crystal  space group  system  method  remark  result
C12H10CuN12  P-1  -0.75% biaxial strain in the (001) plane  PBEsol+DMFT  -  largest lasting moment of a d shell in the paramagnet 0.712 μB; largest instantaneous moment of a d shell 0.872 μB
orthorhombic intermetallic Cu3Pt3NiSn  Amm2  -  PBEsol+DMFT  -  largest lasting moment of a d shell in the paramagnet 0.493 μB; largest instantaneous moment of a d shell 1.028 μB; mass enhancement of the quasiparticles 1.692
trigonal BaSrRh2O6 (barium strontium rhodium oxide)  P3m1  +2.4% (0001) biaxial strain  PBEsol+DMFT  -  largest lasting moment of a d shell in the paramagnet 0.311 μB; largest instantaneous moment of a d shell 1.384 μB; mass enhancement of the quasiparticles 1.220
Mn4AuSn5  P4/mmm  -  PBEsol+DMFT  -  largest lasting moment of a d shell in the paramagnet 2.892 μB; largest instantaneous moment of a d shell 3.177 μB
tetragonal intermetallic V5Ru4Ir  P4/mmm  -  PBEsol+DMFT  -  largest lasting moment of a d shell in the paramagnet 0.478 μB; largest instantaneous moment of a d shell 1.931 μB; mass enhancement of the quasiparticles 1.336
Fe4CoIn2  R-3m  +1.5% uniaxial strain along [0001]  PBEsol+DMFT  -  largest lasting moment of a d shell in the paramagnet 2.165 μB; largest instantaneous moment of a d shell 2.523 μB
tetragonal intermetallic Mn2Ga5  P4/mbm  +3.6% (110) biaxial strain  PBEsol+DMFT  -  largest lasting moment of a d shell in the paramagnet 2.330 μB; largest instantaneous moment of a d shell 2.855 μB
tetragonal V4CrS4 (vanadium chromium sulfide)  I4/m  -  PBEsol+DMFT  -  largest lasting moment of a d shell in the paramagnet 0.330 μB; largest instantaneous moment of a d shell 1.886 μB; mass enhancement of the quasiparticles 1.329
tetragonal intermetallic CrFe2Ru  P4mm  -  PBEsol+DMFT  not the ground state  largest lasting moment of a d shell in the paramagnet 2.019 μB; largest instantaneous moment of a d shell 2.479 μB
L21 AlCo2Ta  -  -  PBEsol+DMFT  -  largest lasting moment of a d shell in the paramagnet 0.475 μB; largest instantaneous moment of a d shell 1.448 μB; mass enhancement of the quasiparticles 1.842
rhombohedral bismuth nickelate (BiNiO3)  R3c  +2% strain along [0001], no Poisson relaxation  PBEsol+DMFT  -  largest lasting moment of a d shell in the paramagnet 0.641 μB; largest instantaneous moment of a d shell 1.390 μB; mass enhancement of the quasiparticles 2.722
hexagonal intermetallic TiZnAl  P63/mmc  -  PBEsol+DMFT  -  largest lasting moment of a d shell in the paramagnet 0.153 μB; largest instantaneous moment of a d shell 1.708 μB; mass enhancement of the quasiparticles 1.195